Ga₂O₃ in the amorphous state, O atom (neighbours Ga at 1.81 Å (which has 4 O), Ga at 1.85 Å (5 O), Ga at 1.96 Å (3 O); 2.5 Å from the defect) at an O vacancy (charge 0; the missing O was bonded to 2 Ga; nearest metals Ga at 1.4 Å, Ga at 1.6 Å, Ga at 2.7 Å, Ga at 3.6 Å and Ga at 3.6 Å)
functional: LAK on r2SCAN geometries
remark: such values missed their lab check; a learned potential made the glass
quadrupole coupling C_Q of ¹⁷O: 6.43 MHz
field-gradient asymmetry η: 0.37

amorphous Ga-Zn-O with Ga:Zn = 1:2, O atom (bonded to 2 Ga and 1 Zn; to 2 Ga and 2 Zn without the defect; 2.97 Å from the defect) at interstitial H (charge -1; as a hydroxyl; nearest metals Zn at 2.5 Å, Zn at 2.6 Å, Ga at 2.7 Å, Zn at 2.7 Å and Ga at 2.7 Å)
functional: HSE06 on r2SCAN geometries
remark: such values missed their lab check; a learned potential made the glass; metals trap two of the electrons, and in HSE06 such forms are almost never as stable as charge +1; includes a lasting rearrangement of the glass
quadrupole coupling C_Q of ¹⁷O: 4.22 MHz

amorphous In-Zn-O with In:Zn = 1:1, O atom (bonded to 1 In and 3 Zn; 3.58 Å from the defect) at an O vacancy holding one H (charge -1; as H on metal; the missing O was bonded to 1 In and 2 Zn; nearest metals Zn at 1.7 Å, Zn at 1.9 Å, In at 2.1 Å, Zn at 3.3 Å and Zn at 3.5 Å)
functional: DFT (r2SCAN)
remark: such values missed their lab check; a learned potential made the glass; it may ionize in a larger cell; metals trap two of the electrons, and in HSE06 such forms are almost never as stable as charge +1
quadrupole coupling C_Q of ¹⁷O: -2.70 MHz
field-gradient asymmetry η: 0.66

amorphous Ga-Zn-O with Ga:Zn = 1:1, O atom (bonded to 2 Ga and 2 Zn at 1.85 to 2.14 Å), sample 4, generated by quenching, no defect introduced
functional: DFT (r2SCAN)
remark: such values missed their lab check; a learned potential made the glass
quadrupole coupling C_Q of ¹⁷O: 3.09 MHz
field-gradient asymmetry η: 0.71

amorphous In-Ga oxide (In:Ga = 2:1), O atom (bonded to 4 In; 2.57 Å from the defect) at interstitial H (charge +1; as a hydroxyl; nearest metals In at 2.5 Å, In at 2.7 Å, In at 2.7 Å, In at 2.8 Å and In at 2.9 Å)
functional: LAK on r2SCAN geometries
remark: such values missed their lab check; a learned potential made the glass
quadrupole coupling C_Q of ¹⁷O: 1.53 MHz

In₂O₃ in the amorphous state, O atom (bonded to 4 In; 2.78 Å from the defect) at an O vacancy holding one H (charge -1; as H on metal; the missing O was bonded to 4 In; nearest metals In at 1.9 Å, In at 2.2 Å, In at 2.4 Å, In at 2.4 Å and In at 3.4 Å)
functional: HSE06 on r2SCAN geometries
remark: such values missed their lab check; a learned potential made the glass; it may ionize in a larger cell; metals trap two of the electrons, and in HSE06 such forms are almost never as stable as charge +1; includes a lasting rearrangement of the glass
quadrupole coupling C_Q of ¹⁷O: 4.63 MHz

amorphous oxide with a metal composition of In:Ga:Zn = 3:1:2, O atom (bonded to 3 In and 1 Ga; to 2 In and 1 Ga without the defect; 2.79 Å from the defect) at interstitial H (charge -1; as a hydroxyl; nearest metals Ga at 2.3 Å, Zn at 2.5 Å, In at 2.6 Å, In at 2.8 Å and Zn at 2.8 Å)
functional: LAK on r2SCAN geometries
remark: such values missed their lab check; a learned potential made the glass; it may ionize in a larger cell; metals trap two of the electrons, and in HSE06 such forms are almost never as stable as charge +1
quadrupole coupling C_Q of ¹⁷O: -2.94 MHz

amorphous oxide with a metal composition of In:Ga:Zn = 1:3:6, O atom (bonded to 1 Ga and 3 Zn; 3.09 Å from the defect) at interstitial H (charge +1; as a hydroxyl; nearest metals Ga at 2.4 Å, Zn at 2.6 Å, Zn at 2.6 Å, Ga at 2.8 Å and Zn at 3.1 Å)
functional: DFT (r2SCAN)
remark: such values missed their lab check; a learned potential made the glass
quadrupole coupling C_Q of ¹⁷O: -3.40 MHz
field-gradient asymmetry η: 0.36

amorphous In-Zn-O with In:Zn = 2:1, O atom (bonded to 3 In and 1 Zn; 3.89 Å from the defect) at interstitial H (charge -1; as a hydroxyl; nearest metals Zn at 2.4 Å, In at 2.5 Å, Zn at 2.8 Å, Zn at 2.8 Å and Zn at 2.9 Å)
functional: LAK on r2SCAN geometries
remark: such values missed their lab check; a learned potential made the glass; it may ionize in a larger cell; metals trap two of the electrons, and in HSE06 such forms are almost never as stable as charge +1; includes a lasting rearrangement of the glass; the sign means little, as η is near 1
quadrupole coupling C_Q of ¹⁷O: 1.90 MHz

amorphous oxide with a metal composition of In:Ga:Zn = 2:3:1, O atom (bonded to 1 In, 1 Ga and 1 Zn at 1.82 to 2.10 Å), sample 5, generated by quenching, no defect introduced
functional: HSE06 on r2SCAN geometries
remark: such values missed their lab check; a learned potential made the glass
quadrupole coupling C_Q of ¹⁷O: 4.42 MHz

amorphous In-Ga-Zn oxide (In:Ga:Zn = 2:1:3), O atom (bonded to 1 In and 3 Zn; 3.48 Å from the defect) at an O vacancy with one H 2.6 Å away (charge -1; as H on metal; the missing O was bonded to 3 In and 1 Zn; the metals nearest to the vacant site are In at 1.8 Å, Zn at 2.3 Å, In at 2.3 Å, In at 2.6 Å and Zn at 2.8 Å)
functional: LAK on r2SCAN geometries
remark: such values missed their lab check; a learned potential made the glass; it may ionize in a larger cell; metals trap two of the electrons, and in HSE06 such forms are almost never as stable as charge +1
quadrupole coupling C_Q of ¹⁷O: -2.36 MHz

amorphous In-Zn-O with In:Zn = 1:3, O atom (bonded to 2 In and 2 Zn; 3.17 Å from the defect) at an O vacancy holding one H (charge +1; as H on metal; the missing O was bonded to 1 In and 3 Zn; nearest metals Zn at 1.8 Å, Zn at 2.0 Å, In at 2.4 Å, Zn at 2.5 Å and Zn at 3.0 Å)
functional: LAK on r2SCAN geometries
remark: such values missed their lab check; a learned potential made the glass
quadrupole coupling C_Q of ¹⁷O: -2.99 MHz

amorphous In-Ga-O with In:Ga = 1:2, O atom (bonded to 1 In and 3 Ga at 1.94 to 2.29 Å), sample 3, generated by quenching, no defect introduced
functional: HSE06 on r2SCAN geometries
remark: such values missed their lab check; a learned potential made the glass
quadrupole coupling C_Q of ¹⁷O: 3.30 MHz

InGaZnO₄ in the amorphous state, O atom (bonded to 1 In, 2 Ga and 1 Zn; 2.49 Å from the defect) at an O vacancy with one H 4.1 Å away (charge -1; as H on metal; the missing O was bonded to 2 Ga and 1 Zn; the metals nearest to the vacant site are In at 2.0 Å, In at 2.1 Å, In at 2.4 Å, Ga at 2.8 Å and Ga at 3.5 Å)
functional: HSE06 on r2SCAN geometries
remark: such values missed their lab check; a learned potential made the glass; it may ionize in a larger cell; metals trap two of the electrons, and in HSE06 such forms are almost never as stable as charge +1
quadrupole coupling C_Q of ¹⁷O: 1.66 MHz

amorphous Ga-Zn-O with Ga:Zn = 1:5, O atom (bonded to 4 Zn; 2.93 Å from the defect) at interstitial H (charge -1; as a hydroxyl; nearest metals Zn at 2.3 Å, Zn at 2.3 Å, Ga at 2.4 Å, Zn at 2.4 Å and Zn at 2.6 Å)
functional: DFT (r2SCAN)
remark: such values missed their lab check; a learned potential made the glass; it may ionize in a larger cell; metals trap two of the electrons, and in HSE06 such forms are almost never as stable as charge +1
quadrupole coupling C_Q of ¹⁷O: 1.71 MHz
field-gradient asymmetry η: 0.47

amorphous oxide with a metal composition of In:Ga:Zn = 3:1:1, O atom (bonded to 2 In and 1 Ga at 1.89 to 2.18 Å), sample 5, generated by quenching, no defect introduced
functional: DFT (r2SCAN)
remark: such values missed their lab check; a learned potential made the glass
quadrupole coupling C_Q of ¹⁷O: 3.56 MHz
field-gradient asymmetry η: 0.26

amorphous In-Ga oxide (In:Ga = 1:5), O atom (neighbours Ga at 1.87 Å (which has 4 O), Ga at 1.91 Å (3 O), In at 2.20 Å (6 O); 1.95 Å from the defect) at an O vacancy holding one H (charge -1; as H on metal; the missing O was bonded to 3 Ga; nearest metals Ga at 1.6 Å, Ga at 1.8 Å, Ga at 2.5 Å, Ga at 3.4 Å and Ga at 3.6 Å)
functional: LAK on r2SCAN geometries
remark: such values missed their lab check; a learned potential made the glass; metals trap two of the electrons, and in HSE06 such forms are almost never as stable as charge +1
quadrupole coupling C_Q of ¹⁷O: 4.65 MHz
field-gradient asymmetry η: 0.30

amorphous In-Ga-O with In:Ga = 3:1, O atom (bonded to 3 In and 1 Ga; to 2 In and 1 Ga without the defect; 3.50 Å from the defect) at an O vacancy holding two H (charge 0; as two H on metals; the missing O was bonded to 3 In and 1 Ga; nearest metals In at 2.1 Å, Ga at 2.2 Å, In at 2.3 Å, In at 2.4 Å and In at 3.3 Å)
functional: HSE06 on r2SCAN geometries
remark: such values missed their lab check; a learned potential made the glass
quadrupole coupling C_Q of ¹⁷O: -3.77 MHz

amorphous In-Ga-O with In:Ga = 1:1, O atom (bonded to 1 In and 2 Ga; 2.94 Å from the defect) at an O vacancy holding one H (charge +1; as H on metal; the missing O was bonded to 1 In and 2 Ga; nearest metals Ga at 1.9 Å, In at 2.3 Å, Ga at 2.8 Å, In at 3.5 Å and In at 3.6 Å)
functional: LAK on r2SCAN geometries
remark: such values missed their lab check; a learned potential made the glass
quadrupole coupling C_Q of ¹⁷O: 5.10 MHz

amorphous In-Zn oxide (In:Zn = 1:2), O atom (bonded to 2 In and 2 Zn; 3.52 Å from the defect) at an O vacancy (charge +2; the missing O was bonded to 4 Zn; nearest metals Zn at 2.0 Å, Zn at 2.4 Å, Zn at 2.8 Å, Zn at 2.8 Å and Zn at 3.1 Å)
functional: HSE06 on r2SCAN geometries
remark: such values missed their lab check; a learned potential made the glass; includes a lasting rearrangement of the glass
quadrupole coupling C_Q of ¹⁷O: 2.12 MHz

amorphous In-Zn-O with In:Zn = 1:5, O atom (bonded to 3 In and 1 Zn; 3.78 Å from the defect) at interstitial H (charge +1; as a hydroxyl; nearest metals Zn at 2.4 Å, Zn at 2.5 Å, Zn at 2.5 Å, Zn at 2.6 Å and Zn at 2.6 Å)
functional: HSE06 on r2SCAN geometries
remark: such values missed their lab check; a learned potential made the glass; includes a lasting rearrangement of the glass; the sign means little, as η is near 1
quadrupole coupling C_Q of ¹⁷O: -2.75 MHz

amorphous Ga-Zn-O with Ga:Zn = 2:1, O atom (bonded to 3 Ga; 2.71 Å from the defect) at an O vacancy (charge 0; the missing O was bonded to 2 Ga and 1 Zn; nearest metals Ga at 1.4 Å, Ga at 1.7 Å, Zn at 2.3 Å, Ga at 3.1 Å and Ga at 3.1 Å)
functional: HSE06 on r2SCAN geometries
remark: such values missed their lab check; a learned potential made the glass
quadrupole coupling C_Q of ¹⁷O: 4.91 MHz

amorphous In-Ga-Zn oxide (In:Ga:Zn = 1:4:1), O atom (bonded to 2 Ga and 2 Zn; 3.16 Å from the defect) at an O vacancy holding one H (charge -1; as H on metal; the missing O was bonded to 2 Ga and 1 Zn; nearest metals Zn at 1.6 Å, Ga at 1.7 Å, Ga at 1.9 Å, Ga at 3.2 Å and Ga at 3.2 Å)
functional: HSE06 on r2SCAN geometries
remark: such values missed their lab check; a learned potential made the glass; metals trap two of the electrons, and in HSE06 such forms are almost never as stable as charge +1
quadrupole coupling C_Q of ¹⁷O: -3.08 MHz

amorphous In-Ga-Zn oxide (In:Ga:Zn = 5:1:6), O atom (bonded to 4 Zn; 3.93 Å from the defect) at interstitial H (charge -1; as H on metal; nearest metals In at 1.8 Å, Ga at 2.2 Å, Zn at 2.6 Å, Zn at 2.7 Å and Ga at 2.9 Å)
functional: LAK on r2SCAN geometries
remark: such values missed their lab check; a learned potential made the glass; usually not the lowest form at this charge
quadrupole coupling C_Q of ¹⁷O: 2.51 MHz

amorphous oxide with a metal composition of In:Ga:Zn = 1:1:4, O atom (bonded to 1 Ga and 2 Zn at 1.84 to 2.01 Å), sample 5, generated by quenching, no defect introduced
functional: DFT (r2SCAN)
remark: such values missed their lab check; a learned potential made the glass
quadrupole coupling C_Q of ¹⁷O: 5.28 MHz
field-gradient asymmetry η: 0.81

amorphous oxide with a metal composition of In:Ga:Zn = 2:1:1, O atom (bonded to 1 In, 1 Ga and 1 Zn; 3.13 Å from the defect) at an O vacancy with one H 3.4 Å away (charge -1; as H on metal; the missing O was bonded to 3 In and 1 Zn; the metals nearest to the vacant site are Ga at 1.6 Å, In at 1.7 Å, In at 2.4 Å, Zn at 3.0 Å and In at 3.6 Å)
functional: LAK on r2SCAN geometries
remark: such values missed their lab check; a learned potential made the glass; metals trap two of the electrons, and in HSE06 such forms are almost never as stable as charge +1
quadrupole coupling C_Q of ¹⁷O: 4.26 MHz

amorphous In-Ga-Zn oxide (In:Ga:Zn = 3:2:1), O atom (bonded to 2 In and 1 Ga at 1.83 to 2.22 Å), defect-free, quenched sample 3
functional: HSE06 on r2SCAN geometries
remark: such values missed their lab check; a learned potential made the glass
quadrupole coupling C_Q of ¹⁷O: 4.23 MHz

amorphous In-Ga-Zn oxide (In:Ga:Zn = 1:2:1), O atom (bonded to 2 Ga and 2 Zn; 3.65 Å from the defect) at an O vacancy holding one H (charge +1; as H on metal; the missing O was bonded to 1 In, 1 Ga and 1 Zn; nearest metals Ga at 1.8 Å, Zn at 2.3 Å, In at 2.6 Å, Ga at 3.2 Å and Zn at 3.3 Å)
functional: DFT (r2SCAN)
remark: such values missed their lab check; a learned potential made the glass
quadrupole coupling C_Q of ¹⁷O: -2.08 MHz
field-gradient asymmetry η: 0.83

amorphous In-Ga-Zn oxide (In:Ga:Zn = 10:1:1), O atom (bonded to 3 In; 3.91 Å from the defect) at interstitial H (charge -1; as a hydroxyl; nearest metals Ga at 2.5 Å, In at 2.7 Å, In at 2.9 Å, In at 2.9 Å and In at 2.9 Å)
functional: DFT (r2SCAN)
remark: such values missed their lab check; a learned potential made the glass; metals trap two of the electrons, and in HSE06 such forms are almost never as stable as charge +1
quadrupole coupling C_Q of ¹⁷O: 4.65 MHz
field-gradient asymmetry η: 0.48

amorphous Ga-Zn-O with Ga:Zn = 5:1, O atom (bonded to 3 Ga; 2.61 Å from the defect) at an O vacancy (charge +2; the missing O was bonded to 2 Ga and 1 Zn; nearest metals Ga at 2.1 Å, Ga at 2.5 Å, Zn at 2.6 Å, Ga at 2.9 Å and Ga at 3.3 Å)
functional: LAK on r2SCAN geometries
remark: such values missed their lab check; a learned potential made the glass; includes a lasting rearrangement of the glass
quadrupole coupling C_Q of ¹⁷O: -4.30 MHz

amorphous oxide with a metal composition of In:Ga:Zn = 2:1:2, O atom (bonded to 1 In and 2 Ga; 2.64 Å from the defect) at an O vacancy (charge +2; the missing O was bonded to 2 In, 1 Ga and 1 Zn; nearest metals Ga at 1.6 Å, Zn at 1.9 Å, In at 2.5 Å, In at 2.7 Å and In at 3.3 Å)
functional: DFT (r2SCAN)
remark: such values missed their lab check; a learned potential made the glass; includes a lasting rearrangement of the glass
quadrupole coupling C_Q of ¹⁷O: 6.66 MHz
field-gradient asymmetry η: 0.31